Simulation summary

Q: What does rev-vdW-DF2 give for an ordered monolayer of the phosphonic acid C8H19O3P (R-PO(OH)2 → RPO3H* + H*, R = octyl, H* on a surface anion) on uncoated beta-Ga$_{2}$O$_{3}$(010) (4.37 molecules per nm², 3 per cell) (remark: this kind of calculation missed its lab check; protons moved, so the layer isn't quite the equation's product)?
A: The monolayer thickness (from the uncoated surface's top atom to the molecules', not counting H) is 10.9 Å.